First-principles data

- TaW3S5Se3 (space group Cm), +1% biaxial strain in the (100) plane: r2SCAN+D3(BJ) d$_{max}$ from S to its first coordination shell 2.463 Å, perpendicular strain ε$_⊥$ along the (100) normal -0.299 %
- trigonal Ga$_3$Al$_3$P$_4$Sb$_2$ (space group P3m1, trigonal), using the Ga$_3$Al$_3$P$_4$As$_2$ cell parameters: r²SCAN bulk elastic modulus 104 GPa
- tetragonal V$_2$Pt$_3$Zn (space group P4/mmm, tetragonal), -0.8% (110) biaxial strain: r²SCAN a-axis length 2.731 Å, unit-cell edge length c 11.27 Å, ρ 14.87 g cm⁻³, average nearest-neighbour interatomic distance 2.666 Å, minimum first-shell distance around Zn 2.692 Å, d$_{max}$ from Zn to its first coordination shell 2.731 Å
- monoclinic WRu$_3$O$_8$ (space group C2/m, monoclinic), 5 GPa: r²SCAN DOS near E$_F$ (about ±0.4 eV) 0.522 states/eV per atom